Calculated properties

(010) monoclinic Y₃GeTe₂ surface (space group C2/m), slab thickness = 19.0 Å by vdW-DF3-opt1 -> theoretical Eg 0.00 eV
rhombohedral Co₃Cu₄ (space group R3̄m) by EAM (force field) -> elastic stiffness coefficient c44 49.31 GPa, Voigt-Reuss-Hill Poisson ratio ν_VRH 0.311